{"formula": "monoclinic Be1 K1 Sb1 Se3", "sg": "P21/m, monoclinic", "case": "Mössbauer hyperfine parameters of 121Sb", "xc": "r²SCAN+rVV10", "Sb isomer shift δ (vs. InSb) [mm/s]": -7.03, "nuclear quadrupole coupling constant of antimony [mm/s]": 6.37, "Vzz at the Sb nucleus [×10²¹ V/m²]": -14.5, "antimony electric field gradient (EFG) asymmetry parameter": 0.23}
{"formula": "tetragonal Ca1 Sb2 Y2", "sg": "P4/mbm, tetragonal", "case": "Mössbauer hyperfine parameters of 121Sb", "xc": "r²SCAN+rVV10", "Sb isomer shift δ (vs. InSb) [mm/s]": 1.48, "nuclear quadrupole coupling constant of antimony [mm/s]": -0.29, "Vzz at the Sb nucleus [×10²¹ V/m²]": 0.65, "antimony electric field gradient (EFG) asymmetry parameter": 0.09}
{"formula": "triclinic C10H8I3N2Sb", "sg": "P-1, triclinic", "case": "Mössbauer hyperfine parameters of 121Sb", "xc": "r²SCAN+rVV10", "Sb isomer shift δ (vs. InSb) [mm/s]": -8.42, "nuclear quadrupole coupling constant of antimony [mm/s]": -8.87, "Vzz at the Sb nucleus [×10²¹ V/m²]": 20.2, "antimony electric field gradient (EFG) asymmetry parameter": 0.39}
{"formula": "K3PuSb2Se6", "sg": "C2/m", "case": "121Sb Mössbauer spectrum", "xc": "r²SCAN+rVV10", "Sb isomer shift δ (vs. InSb) [mm/s]": -8.37, "nuclear quadrupole coupling constant of antimony [mm/s]": 0.78, "Vzz at the Sb nucleus [×10²¹ V/m²]": -1.77, "antimony electric field gradient (EFG) asymmetry parameter": 0.06}
{"formula": "hexagonal Ba2 O1 Sb2 Zn2", "sg": "P63/mmc, hexagonal", "case": "Mössbauer hyperfine parameters of 121Sb", "xc": "r²SCAN+rVV10", "Sb isomer shift δ (vs. InSb) [mm/s]": 1.32, "nuclear quadrupole coupling constant of antimony [mm/s]": 8.42, "Vzz at the Sb nucleus [×10²¹ V/m²]": -19.2, "antimony electric field gradient (EFG) asymmetry parameter": 0.00}
{"formula": "tetragonal Au7 Sb1 Sr2", "sg": "P-4m2, tetragonal", "case": "Mössbauer hyperfine parameters of 121Sb", "xc": "r2SCAN", "Sb isomer shift δ (vs. InSb) [mm/s]": -1.23, "nuclear quadrupole coupling constant of antimony [mm/s]": 6.64, "Vzz at the Sb nucleus [×10²¹ V/m²]": -15.1, "antimony electric field gradient (EFG) asymmetry parameter": 0.00}
{"formula": "orthorhombic Ag1 Sb1 Yb1", "sg": "Pnma, orthorhombic", "case": "Mössbauer hyperfine parameters of 121Sb", "xc": "r2SCAN", "Sb isomer shift δ (vs. InSb) [mm/s]": 1.56, "nuclear quadrupole coupling constant of antimony [mm/s]": -7.38, "Vzz at the Sb nucleus [×10²¹ V/m²]": 16.8, "antimony electric field gradient (EFG) asymmetry parameter": 0.56}
{"formula": "cubic Ba2 Bi1 O6 Sb1", "sg": "Pn-3, cubic", "case": "Mössbauer hyperfine parameters of 121Sb", "xc": "r2SCAN", "Sb isomer shift δ (vs. InSb) [mm/s]": 7.53, "nuclear quadrupole coupling constant of antimony [mm/s]": -0.01, "Vzz at the Sb nucleus [×10²¹ V/m²]": 0.02, "antimony electric field gradient (EFG) asymmetry parameter": 0.00}
{"formula": "SrCu4SbP2", "sg": "P4/mmm", "case": "121Sb Mössbauer spectrum", "xc": "r2SCAN", "Sb isomer shift δ (vs. InSb) [mm/s]": 0.51, "nuclear quadrupole coupling constant of antimony [mm/s]": 3.26, "Vzz at the Sb nucleus [×10²¹ V/m²]": -7.44, "antimony electric field gradient (EFG) asymmetry parameter": 0.00}
{"formula": "tetragonal As1 La5 N1 Sb2", "sg": "P4/mmm, tetragonal", "case": "Mössbauer hyperfine parameters of 121Sb", "xc": "r²SCAN+rVV10", "Sb isomer shift δ (vs. InSb) [mm/s]": 1.48, "nuclear quadrupole coupling constant of antimony [mm/s]": 0.14, "Vzz at the Sb nucleus [×10²¹ V/m²]": -0.33, "antimony electric field gradient (EFG) asymmetry parameter": 0.00}
{"formula": "monoclinic Ac2 H3 Sb1", "sg": "C2/m, monoclinic", "case": "Mössbauer hyperfine parameters of 121Sb", "xc": "r2SCAN", "Sb isomer shift δ (vs. InSb) [mm/s]": 1.29, "nuclear quadrupole coupling constant of antimony [mm/s]": -2.16, "Vzz at the Sb nucleus [×10²¹ V/m²]": 4.92, "antimony electric field gradient (EFG) asymmetry parameter": 0.23}
{"formula": "orthorhombic Nb6 Sb1 Ta1", "sg": "Amm2, orthorhombic", "case": "Mössbauer hyperfine parameters of 121Sb", "xc": "r2SCAN", "Sb isomer shift δ (vs. InSb) [mm/s]": 2.92, "nuclear quadrupole coupling constant of antimony [mm/s]": 2.97, "Vzz at the Sb nucleus [×10²¹ V/m²]": -6.78, "antimony electric field gradient (EFG) asymmetry parameter": 0.27}
{"formula": "orthorhombic S7 Sb2 Zr2", "sg": "Imm2, orthorhombic", "case": "Mössbauer hyperfine parameters of 121Sb", "xc": "r²SCAN+rVV10", "Sb isomer shift δ (vs. InSb) [mm/s]": -4.54, "nuclear quadrupole coupling constant of antimony [mm/s]": 9.53, "Vzz at the Sb nucleus [×10²¹ V/m²]": -21.7, "antimony electric field gradient (EFG) asymmetry parameter": 0.48}
{"formula": "Sc10Ga3Sb3", "sg": "P-62m", "case": "121Sb Mössbauer spectrum", "xc": "r2SCAN", "Sb isomer shift δ (vs. InSb) [mm/s]": 1.68, "nuclear quadrupole coupling constant of antimony [mm/s]": -4.83, "Vzz at the Sb nucleus [×10²¹ V/m²]": 11.0, "antimony electric field gradient (EFG) asymmetry parameter": 0.14}
{"formula": "tetragonal H1 La1 Li1 Sb1", "sg": "P4/nmm, tetragonal", "case": "Mössbauer hyperfine parameters of 121Sb", "xc": "r2SCAN", "Sb isomer shift δ (vs. InSb) [mm/s]": 1.52, "nuclear quadrupole coupling constant of antimony [mm/s]": -2.54, "Vzz at the Sb nucleus [×10²¹ V/m²]": 5.79, "antimony electric field gradient (EFG) asymmetry parameter": 0.00}
{"formula": "Ba5GeSb2", "sg": "Pnma", "case": "121Sb Mössbauer spectrum", "xc": "r²SCAN+rVV10", "Sb isomer shift δ (vs. InSb) [mm/s]": 1.18, "nuclear quadrupole coupling constant of antimony [mm/s]": -1.93, "Vzz at the Sb nucleus [×10²¹ V/m²]": 4.41, "antimony electric field gradient (EFG) asymmetry parameter": 0.85}
{"formula": "tetragonal B2 Sb1 V5", "sg": "I4/mcm, tetragonal", "case": "Mössbauer hyperfine parameters of 121Sb", "xc": "r2SCAN", "Sb isomer shift δ (vs. InSb) [mm/s]": 2.75, "nuclear quadrupole coupling constant of antimony [mm/s]": -3.72, "Vzz at the Sb nucleus [×10²¹ V/m²]": 8.49, "antimony electric field gradient (EFG) asymmetry parameter": 0.00}
{"formula": "monoclinic Au6 Cu5 Sb1", "sg": "P2/m, monoclinic", "case": "Mössbauer hyperfine parameters of 121Sb", "xc": "r2SCAN", "Sb isomer shift δ (vs. InSb) [mm/s]": -1.70, "nuclear quadrupole coupling constant of antimony [mm/s]": 2.48, "Vzz at the Sb nucleus [×10²¹ V/m²]": -5.65, "antimony electric field gradient (EFG) asymmetry parameter": 0.74}
{"formula": "Li2ThSb2", "sg": "P-3m1", "case": "121Sb Mössbauer spectrum", "xc": "r²SCAN+rVV10", "Sb isomer shift δ (vs. InSb) [mm/s]": 1.37, "nuclear quadrupole coupling constant of antimony [mm/s]": -0.51, "Vzz at the Sb nucleus [×10²¹ V/m²]": 1.17, "antimony electric field gradient (EFG) asymmetry parameter": 0.00}
{"formula": "hexagonal N2 S1 Sb1 Zr4", "sg": "P-6m2, hexagonal", "case": "Mössbauer hyperfine parameters of 121Sb", "xc": "r2SCAN", "Sb isomer shift δ (vs. InSb) [mm/s]": 0.88, "nuclear quadrupole coupling constant of antimony [mm/s]": 5.39, "Vzz at the Sb nucleus [×10²¹ V/m²]": -12.3, "antimony electric field gradient (EFG) asymmetry parameter": 0.00}
{"formula": "monoclinic Ag1 Cu1 Sb1 Te3", "sg": "P21/m, monoclinic", "case": "Mössbauer hyperfine parameters of 121Sb", "xc": "r²SCAN+rVV10", "Sb isomer shift δ (vs. InSb) [mm/s]": -4.53, "nuclear quadrupole coupling constant of antimony [mm/s]": 4.14, "Vzz at the Sb nucleus [×10²¹ V/m²]": -9.44, "antimony electric field gradient (EFG) asymmetry parameter": 0.13}
{"formula": "triclinic Au3 Ge2 Sb2", "sg": "P-1, triclinic", "case": "Mössbauer hyperfine parameters of 121Sb", "xc": "r2SCAN", "Sb isomer shift δ (vs. InSb) [mm/s]": -2.03, "nuclear quadrupole coupling constant of antimony [mm/s]": 3.70, "Vzz at the Sb nucleus [×10²¹ V/m²]": -8.45, "antimony electric field gradient (EFG) asymmetry parameter": 0.11}
{"formula": "triclinic Au8 Sb2 Sn1", "sg": "P-1, triclinic", "case": "Mössbauer hyperfine parameters of 121Sb", "xc": "r2SCAN", "Sb isomer shift δ (vs. InSb) [mm/s]": -2.60, "nuclear quadrupole coupling constant of antimony [mm/s]": 1.05, "Vzz at the Sb nucleus [×10²¹ V/m²]": -2.39, "antimony electric field gradient (EFG) asymmetry parameter": 0.51}
{"formula": "orthorhombic Cu1 Pd1 Sb1 Se3", "sg": "P212121, orthorhombic", "case": "Mössbauer hyperfine parameters of 121Sb", "xc": "r2SCAN", "Sb isomer shift δ (vs. InSb) [mm/s]": -4.86, "nuclear quadrupole coupling constant of antimony [mm/s]": 8.82, "Vzz at the Sb nucleus [×10²¹ V/m²]": -20.1, "antimony electric field gradient (EFG) asymmetry parameter": 0.38}
{"formula": "rhombohedral Bi3 Sb1 Se8 Tl4", "sg": "R-3m, rhombohedral", "case": "Mössbauer hyperfine parameters of 121Sb", "xc": "r²SCAN+rVV10", "Sb isomer shift δ (vs. InSb) [mm/s]": -7.91, "nuclear quadrupole coupling constant of antimony [mm/s]": 0.17, "Vzz at the Sb nucleus [×10²¹ V/m²]": -0.38, "antimony electric field gradient (EFG) asymmetry parameter": 0.00}
{"formula": "trigonal Ag1 Cu2 Sb2 Sr1", "sg": "P-3m1, trigonal", "case": "Mössbauer hyperfine parameters of 121Sb", "xc": "r2SCAN", "Sb isomer shift δ (vs. InSb) [mm/s]": 0.86, "nuclear quadrupole coupling constant of antimony [mm/s]": 2.82, "Vzz at the Sb nucleus [×10²¹ V/m²]": -6.43, "antimony electric field gradient (EFG) asymmetry parameter": 0.00}
{"formula": "rhombohedral Cs1 Cu1 K4 Sb2", "sg": "R-3m, rhombohedral", "case": "Mössbauer hyperfine parameters of 121Sb", "xc": "r²SCAN+rVV10", "Sb isomer shift δ (vs. InSb) [mm/s]": 1.24, "nuclear quadrupole coupling constant of antimony [mm/s]": -0.50, "Vzz at the Sb nucleus [×10²¹ V/m²]": 1.15, "antimony electric field gradient (EFG) asymmetry parameter": 0.00}
{"formula": "K3LaSb2O6", "sg": "P-3m1", "case": "121Sb Mössbauer spectrum", "xc": "r2SCAN", "Sb isomer shift δ (vs. InSb) [mm/s]": 0.52, "nuclear quadrupole coupling constant of antimony [mm/s]": 13.90, "Vzz at the Sb nucleus [×10²¹ V/m²]": -31.7, "antimony electric field gradient (EFG) asymmetry parameter": 0.00}
{"formula": "cubic In1 Ni1 Sb1", "sg": "F-43m, cubic", "case": "Mössbauer hyperfine parameters of 121Sb", "xc": "r2SCAN", "Sb isomer shift δ (vs. InSb) [mm/s]": 0.02, "nuclear quadrupole coupling constant of antimony [mm/s]": 0.00}
{"formula": "Y6Sb2AsTe3", "sg": "C2/m", "case": "121Sb Mössbauer spectrum", "xc": "r²SCAN+rVV10", "Sb isomer shift δ (vs. InSb) [mm/s]": 1.70, "nuclear quadrupole coupling constant of antimony [mm/s]": -0.71, "Vzz at the Sb nucleus [×10²¹ V/m²]": 1.62, "antimony electric field gradient (EFG) asymmetry parameter": 0.80}
{"formula": "trigonal Bi1 O6 Rh1 Sb1", "sg": "P-31c, trigonal", "case": "Mössbauer hyperfine parameters of 121Sb", "xc": "r2SCAN", "Sb isomer shift δ (vs. InSb) [mm/s]": 6.74, "nuclear quadrupole coupling constant of antimony [mm/s]": -2.14, "Vzz at the Sb nucleus [×10²¹ V/m²]": 4.89, "antimony electric field gradient (EFG) asymmetry parameter": 0.00}
{"formula": "hexagonal C1 Hf1 Sb1 Ti1", "sg": "P63mc, hexagonal", "case": "Mössbauer hyperfine parameters of 121Sb", "xc": "r2SCAN", "Sb isomer shift δ (vs. InSb) [mm/s]": 0.22, "nuclear quadrupole coupling constant of antimony [mm/s]": 9.22, "Vzz at the Sb nucleus [×10²¹ V/m²]": -21.0, "antimony electric field gradient (EFG) asymmetry parameter": 0.00}